Task: estimate the DFT-PBEsol result for Co3Pt2 (space group C2/m).
Answer: ⟨d⟩ from the Pt site to its 12 NNs 2.613 angstrom

Q: What does DFT-PBEsol give for Al3Pt (space group C2/m)?
A: The ⟨d⟩ from the Pt site to its 12 NNs is 2.784 angstrom.